Formula & Space group & Method & Result \\
\hline
Mn4Co4Ni4GeSi3 & P-43m & r2SCAN & max. atomic moment 3.59 Bohr magnetons; spontaneous magnetization 1.49 T; absolute DOS spin polarization at E$_{F}$ 1 %; magnetic energy difference ΔE = E$_{other}$ − E$_{FM}$ (lowest-energy other order) 70 meV per magnetic atom \\
MgPt3 & R-3m & r²SCAN+rVV10 & total magnetic moment per atom 0.0 μB/atom \\
CuZnTe$_{2}$ & R3m & optB86b-vdW & total magnetic moment per atom 0.0 μB/atom \\
WMoTe$_{4}$ & P$\bar{6}$m2 & r²SCAN+rVV10 & mass density 8.52 g/cm³; energy above the lowest-energy combination of other phases 15 meV per atom; crystal binding energy relative to isolated atoms 4.26 eV atom⁻¹ \\